{"compound": "BaLaTi2O6", "space_group": "P4/mmm", "system": "at 10 GPa", "method": "r2SCAN meta-GGA", "ΔV/V [%]": -4.680}
{"compound": "MoReS4", "space_group": "P-3m1", "system": "P = 1 GPa", "method": "r²SCAN+D3(BJ)", "ΔV/V [%]": -1.987}
{"compound": "Hf3Mo2Se9Te", "space_group": "P3m1", "system": "P = 0.5 GPa", "method": "r²SCAN+rVV10", "ΔV/V [%]": -1.428}
{"compound": "LaAlP2O6", "space_group": "R-3m", "system": "P = 15 GPa", "method": "HSE06 hybrid DFT", "ΔV/V [%]": -8.730}
{"compound": "SrAg6As2", "space_group": "P4/mmm", "system": "P = 3 GPa", "method": "r2SCAN meta-GGA", "ΔV/V [%]": -3.560}
{"compound": "La-438", "space_group": "I4/mmm", "system": "P = 8 GPa", "method": "r2SCAN meta-GGA", "ΔV/V [%]": -4.700}
{"compound": "Nb5C4N", "space_group": "R-3m", "system": "at 10 GPa", "method": "r2SCAN meta-GGA", "ΔV/V [%]": -2.988}
{"compound": "Pd3In2Sn3", "space_group": "R-3m", "system": "P = 5 GPa", "method": "r2SCAN meta-GGA", "ΔV/V [%]": -5.333}